First-principles data

compound & symmetry & case & method & result \\
\hline
CoNiAgSb4 & C2/m & +1% biaxial strain in the (010) plane & DFT-r2SCAN & lattice constant a 18.90 Å; lattice constant b 4.175 Å; lattice constant c 7.420 Å; density 8.151 g/cm³; mean distance to the nearest neighbour 2.641 Å; shortest distance from Co to its first shell of neighbours 2.571 Å \\
Ag4Cr & P-1 & keeping the CrPt4 lattice & DFT-PBEsol & mean distance to the nearest neighbour 2.717 Å; mean distance from the Ag site to its 12 nearest neighbours 2.737 Å \\